DFT results

bare tungsten(110), reaction Hf(OtBu)4 → C16H35HfO4* + H* (by C-H scission; Hf(OtBu)4 = tetrakis(tert-butoxo)hafnium) at a full inhibitor layer of bis(dimethylamino)dimethylsilane (bound by SiMe2(NMe2)2 → SiC4H12N* + C2H6N*; 1.3 per nm²), at a gas pressure of 10 Pa, in a 1.48 nm² simulation cell by transition-state theory on rev-vdW-DF2//r²SCAN+rVV10 (remark: not checked against measurements; the inhibitors move aside, over an unknown barrier; with estimated vibrations) → Arrhenius activation energy for reaction from the adsorbed state (250 °C) 1.41 eV, log10(k/s⁻¹) from the adsorbed state at 250 °C -3.8, decadic logarithm of the reverse reaction rate constant, k in s⁻¹, at 250 °C 6.6, log10 of the reaction probability per surface collision at 250 °C -18.4
bare molybdenum(110), reaction [CH3S]* + Mo(CO)6 → [CH3S]Mo(CO)5* + CO at a full inhibitor layer of methanethiol (bound by MeSH → CH3S* + ½ H2; 7.8 per nm²), at a gas pressure of 10 Pa, in a 1.54 nm² simulation cell by transition-state theory on rev-vdW-DF2//r²SCAN+rVV10 (remark: not checked against measurements; from a constrained structure, not a true saddle; with estimated vibrations) → Arrhenius activation energy for reaction from the adsorbed state (250 °C) 2.04 eV, log10(k/s⁻¹) from the adsorbed state at 250 °C -10.6, log10 of the reaction probability per surface collision at 250 °C -24.5
OH-terminated amorphous Al$_2$O$_3$ (7.2 OH nm⁻²), reaction O-H* + MoCl5 → O-MoCl4* + HCl at a full inhibitor layer of bis(dimethylamino)dimethylsilane (bound by SiMe2(NMe2)2 + H* → SiC4H12N* + C2H7N; 1.8 per nm²), at a gas pressure of 10 Pa, in a 1.11 nm² simulation cell by transition-state theory on HSE06-D3(BJ)//r²SCAN+rVV10 (remark: not checked against measurements; from a constrained structure, not a true saddle; its electronic state is in doubt; one patch of a glass that a learned potential made; the slab has a lower form; the top may be a constrained point on the way into the layer; with estimated vibrations) → Arrhenius activation energy for reaction from the adsorbed state (400 °C) 0.22 eV, log10(k/s⁻¹) from the adsorbed state at 400 °C 10.5, decadic logarithm of the reverse reaction rate constant, k in s⁻¹, at 400 °C 8.1, log10 of the reaction probability per surface collision at 400 °C -2.2
bare Ru(0001), reaction Ru(EtCp)(NC4H4) → C11H12NRu* + H* (by C-H scission; Ru(EtCp)(NC4H4) = (ethylcyclopentadienyl)(pyrrolyl)ruthenium) at a full inhibitor layer of acetic acid (bound by AcOH → C2H3O2* + ½ H2; 7.6 per nm²), 1.57 nm² cell, gas at 10 Pa by transition-state theory on r²SCAN+rVV10 (remark: not checked against measurements; an inhibitor lifts off the surface, over an unknown barrier; from a constrained structure, not a true saddle; includes a rearrangement of the surface; the inhibitors move aside, over an unknown barrier; with estimated vibrations) → Arrhenius activation energy for reaction from the adsorbed state (250 °C) 6.18 eV, lg(A/s⁻¹) for the forward reaction of the adsorbed reactant, T = 250 °C 12.6, log10(k/s⁻¹) from the adsorbed state at 250 °C -46.9, log10 of the reaction probability per surface collision at 250 °C -60.7
amorphous Si3N4 with 4.3 NH2 and 4.3 NH per nm², reaction [C4H11O3Si]* + Ru(tmm)(CO)3 → [C4H11O3Si]Ru(tmm)(CO)2* + CO (Ru(tmm)(CO)3 = tricarbonyl(trimethylenemethane)ruthenium) at a full inhibitor layer of butyltrihydroxysilane (bound by Si(nBu)(OH)3 + NH2* → SiC4H11O3* + NH3; 3.4 per nm²), less one molecule per cell,, 1.16 nm² cell, gas at 10 Pa by transition-state theory on ωB97M-V//r²SCAN+rVV10 (remark: not checked against measurements; its edge-sharing tetrahedra may be unusually reactive; one patch of a glass that a learned potential made; the reference layer relaxed to a lower form; the slab has a lower form; with estimated vibrations) → Arrhenius activation energy for reaction from the adsorbed state (250 °C) 1.77 eV, log10(k/s⁻¹) from the adsorbed state at 250 °C -3.6, decadic logarithm of the reverse reaction rate constant, k in s⁻¹, at 250 °C 8.6, log10 of the reaction probability per surface collision at 250 °C -14.5
bare TiN(100), reaction Mo(C6H6)2 → C12H11Mo* + H* (by C-H scission, on the surface's metal atoms) at a full inhibitor layer of aniline (bound by aniline → C6H6N* + ½ H2; 4.5 per nm²), less one molecule per cell,, 1.78 nm² cell, gas at 10 Pa by transition-state theory on rev-vdW-DF2//r²SCAN+rVV10 (remark: not checked against measurements; other bonds change too; with estimated vibrations) → Arrhenius activation energy for reaction from the adsorbed state (250 °C) 0.94 eV, log10(k/s⁻¹) from the adsorbed state at 250 °C 3.7
amorphous SiO2 with 4.1 OH per nm², reaction O-H* + HfCp(OMe)3 → O-Hf(C5H5)(OMe)2* + MeOH (HfCp(OMe)3 = (cyclopentadienyl)trimethoxohafnium) at a full inhibitor layer of (dimethylamino)trimethylsilane (bound by SiMe3(NMe2) + H* → SiC3H9* + C2H7N; 2.8 per nm²), 1.45 nm² cell, gas at 10 Pa by transition-state theory on HSE06-D3(BJ)//r²SCAN+rVV10 (remark: not checked against measurements; one patch of a glass that a learned potential made; the slab has a lower form; with estimated vibrations) → Arrhenius activation energy for reaction from the adsorbed state (250 °C) 1.47 eV, log10(k/s⁻¹) from the adsorbed state at 250 °C -6.9, decadic logarithm of the reverse reaction rate constant, k in s⁻¹, at 250 °C 10.0, log10 of the reaction probability per surface collision at 250 °C -18.9
Si(100)-(2×1):H with one H per dimer atom, reaction Si-H* + RuCpEt(CO)2 → Si-RuEt(CO)2* + CpH (RuCpEt(CO)2 = dicarbonyl(cyclopentadienyl)(ethyl)ruthenium), at a gas pressure of 10 Pa, in a 1.18 nm² simulation cell by transition-state theory on rev-vdW-DF2//r²SCAN+rVV10 (remark: this method missed its lab check on sticking probabilities) → Arrhenius activation energy for reaction from the adsorbed state (250 °C) 1.70 eV, log10(k/s⁻¹) from the adsorbed state at 250 °C -3.1, decadic logarithm of the reverse reaction rate constant, k in s⁻¹, at 250 °C 7.3, log10 of the reaction probability per surface collision at 250 °C -17.0
bare copper(111), reaction HfCp(NMe2)3 → C11H22HfN3* + H* (by C-H scission; HfCp(NMe2)3 = (cyclopentadienyl)tris(dimethylamido)hafnium) at a full inhibitor layer of iodoethane (bound by EtI → C2H5* + I*; 2.7 per nm²), at a gas pressure of 10 Pa, in a 1.48 nm² simulation cell by transition-state theory on rev-vdW-DF2//r²SCAN+rVV10 (remark: not checked against measurements; an unconfirmed saddle; the inhibitors move aside, over an unknown barrier; with estimated vibrations) → Arrhenius activation energy for reaction from the adsorbed state (250 °C) 0.73 eV, log10(k/s⁻¹) from the adsorbed state at 250 °C 5.7, log10 of the reaction probability per surface collision at 250 °C -7.8
disordered RuO$_2$ layer on Ru(0001), with 3.8 OH per nm² (a model of ruthenium's native oxide), reaction O-H* + HfCl4 → O-HfCl3* + HCl at a full inhibitor layer of acetylacetone (enol) (bound by Hacac + OH* → C5H7O2* + H2O; 2.5 per nm²), at a gas pressure of 10 Pa, in a 1.57 nm² simulation cell by transition-state theory on optB88-vdW//r²SCAN+rVV10 (remark: not checked against measurements; from a constrained structure, not a true saddle; its electronic state is in doubt; one patch of a glass that a learned potential made; the true top may be higher; with estimated vibrations) → Arrhenius activation energy for reaction from the adsorbed state (250 °C) 0.64 eV, log10(k/s⁻¹) from the adsorbed state at 250 °C 6.9, log10 of the reaction probability per surface collision at 250 °C 0.0
bare cobalt(0001), reaction [C2H5O]* + HfCl4 → Cl* + [C2H5O]HfCl3 at a full inhibitor layer of ethanol (bound by EtOH → C2H5O* + ½ H2; 5.4 per nm²), less one molecule per cell,, at a gas pressure of 10 Pa, in a 1.47 nm² simulation cell by transition-state theory on optB88-vdW//r²SCAN+rVV10 (remark: not checked against measurements; from a constrained structure, not a true saddle; the reference layer relaxed to a lower form; the top may be a constrained point on the way into the layer; with estimated vibrations) → Arrhenius activation energy for reaction from the adsorbed state (250 °C) 0.42 eV, log10(k/s⁻¹) from the adsorbed state at 250 °C 9.6, log10 of the reaction probability per surface collision at 250 °C -3.6
OH-terminated amorphous HfO$_2$ (6.7 OH nm⁻²), reaction O-H* + Ru(EtCp)2 → O-Ru(EtCp)* + EtCpH (Ru(EtCp)2 = bis(ethylcyclopentadienyl)ruthenium) at a full inhibitor layer of 3-hexyne (bound by hexyne + H* → C6H11*; 2.5 per nm²), at a gas pressure of 10 Pa, in a 1.19 nm² simulation cell by transition-state theory on r²SCAN+rVV10 (remark: not checked against measurements; from a constrained structure, not a true saddle; one patch of a glass that a learned potential made; with estimated vibrations) → Arrhenius activation energy for reaction from the adsorbed state (250 °C) 2.62 eV, lg(A/s⁻¹) for the forward reaction of the adsorbed reactant, T = 250 °C 12.5, log10(k/s⁻¹) from the adsorbed state at 250 °C -12.7, log10 of the reaction probability per surface collision at 250 °C -24.6